Calculated properties

Task: estimate the r²SCAN result for KSrNb2O6F in Immm (at 300 K).
Answer: phonon frequency below which 50% of the heat is carried 79 cm^-1 and phonon frequency below which 90% of the heat is carried 331 cm^-1

Q: What does r2SCAN+U give for AgCoPdO₄ in No. 74?
A: The root-mean-square displacement of Ag along one axis at 0 K is 0.040 Å, the root-mean-square displacement of Co along one axis at 0 K is 0.033 Å, the root-mean-square displacement of Pd along one axis at 0 K is 0.030 Å and the root-mean-square displacement of O along one axis at 0 K is 0.050 Å.

Q: What does r2SCAN+rVV10 give for SrCuSbSe3 in P21/m?
A: The Sr phonon band center is 105 cm^-1, the Cu phonon band center is 104 cm^-1, the Sb phonon band center is 95 cm^-1 and the Se phonon band center is 124 cm^-1.

Task: estimate the r²SCAN result for ordered Mg₀.₂₅Zn₀.₇₅Se in No. 215.
Answer: temperature coefficient of the band gap at room temperature -0.50 meV/K, zero-point renormalisation (ZPR) of E_g -97 meV, E_g(300 K) − E_g(static lattice) -201 meV, temperature-induced bandgap shift from 0 K to 300 K -104 meV and mean ε_∞ 5.80